compound & symmetry & method & ΔE$_f$ [eV/atom] \\
\hline
F$_2$HgI$_2$Tl$_2$ & C2/m, #12 & r²SCAN+rVV10 & -1.22 \\
Cs$_2$Te$_3$V & Cmcm, #63 & r²SCAN+rVV10 & -0.94 \\
V4Al5 & C2/m & r2SCAN & -0.28 \\
CrMnV$_2$ & F$\bar{4}$3m, #216 & r2SCAN & -0.04 \\